Within r²SCAN, the (10-10) surface of Pd1 Y1 Zn1 (P-62m, #189) (6.2 Å film) is found to have an average nearest-neighbour interatomic distance of 2.716 Å, a height difference between the highest and lowest nuclei in the film of 4.755 Å and a shortest interatomic contact of 2.656 Å.

Within PET-OMAD-S (machine-learned potential), Pt at the Al position (Pt$_{\mathrm{Al}}$) (site 1 of 3) in h-TiAl$_2$ (1 in 24) is found to have a substitutional energy of -1.27 eV.

Within MS2, a 2D sheet of C1 Ge1 In1 V1 is found to have a calculated electronic band gap of 0.00 eV.

Within PBEsol, Cd substituting for Ga (site 1 of 3) in Mg2PdGa8 (Cmmm) (1 in 24) is found to have a substitutional energy of 0.14 eV.

The (110) surface of Bi1 Nb1 Zr2 (P4/mmm, #123) (10.4 Å film) was studied in HSE06 (remark: doubtful: it includes the strain energy of another functional's geometry), where its surface energy σ equals 1.38 J/m2.

Within PBEsol, Nb2 O8 Sr3 (R-3m, #166) is found to have a directional harmonic mean hole mass ⟨1/m$_h$*⟩⁻¹ of 2.161 m₀ and a median of the optical transition energies of 8.184 eV.

The (010) surface of Co1 O6 Re1 Sr2 (P2$_1$/c, #14) (5.5 Å film) was studied in r²SCAN (remark: not the ground state), where its average nearest-neighbour interatomic distance equals 1.915 Å, its height difference between the highest and lowest nuclei in the film equals 5.723 Å and its shortest interatomic contact equals 1.714 Å.

Within r²SCAN, the (100) surface of Au1 Pd8 (I4/mmm, #139) (12.4 Å film) is found to have a WF of 4.75 eV.

Within PBEsol+DMFT, Ba2 Ca1 Fe1 O6 (Fm-3m, #225) is found to have a largest persistent d-electron local moment in the paramagnet of 2.662 Bohr magnetons and a largest unscreened (instantaneous) d-shell local moment of 2.966 Bohr magnetons.

As at the Al position (As$_{\mathrm{Al}}$) in vanadium aluminum carbide MAX phase (1 in 8) was studied in HSE06, where its average DOS within approximately ±0.4 eV of the Fermi level equals 0.404 states/eV per atom.

Within r2SCAN+D3(BJ), Hg1 Mg2 S2 Te1 (P3m1, #156) is found to have a directional harmonic mean hole mass ⟨1/m$_h$*⟩⁻¹ of 0.255 m₀.

Within HSE06, H1 Na1 Sb2 Sr3 (Immm, #71) is found to have a conduction-band effective mass of 0.63 m₀.